Simulation summary

Cu4MgS5 in I-4 was studied in DFT-r2SCAN, where its formation enthalpy equals -0.5 eV/atom.
Within DFT-PBEsol, BiNiY in F-43m (with the lattice vectors of YPdBi) (remark: without LO-TO splitting) is found to have a highest Γ-point phonon frequency of 150 cm-1.
Within PBE+D3(BJ), BiTaS2Se2 in P3m1 is found to have a formation enthalpy of -0.4 eV/atom.
Pd5CoSn2 in Pmm2 (at 2.5 GPa) was studied in DFT-PBE, where its density of states at the Fermi level equals 0.565 states/eV per atom, its spin polarization P close to the Fermi level equals -33.40 % and its highest spin moment of any atom equals 1.699 μB.